Calculated properties

- clean Cu(111), reaction SiH2I2 → SiH2I* + I* at a full inhibitor layer of aniline (bound by aniline → C6H6N* + ½ H2; 5.4 per nm²), less one molecule per cell,, 1.48 nm² surface unit cell: r2SCAN+rVV10 length of the reacting Si–I bond in the transition-state structure 2.57 Å, length of the reacting Si–Cu bond in the transition-state structure 2.77 Å, length of the reacting I–Cu bond in the transition-state structure 2.71 Å